Simulation summary

compound; case; method; total magnetization of the cell [μ_B]; max. atomic spin moment ms [μ_B]
CrPd2O6; neutral vacant oxygen site (next to 1 Cr and 2 Pd) in a sheet, 27-atom supercell; HSEsol; 6; 2.114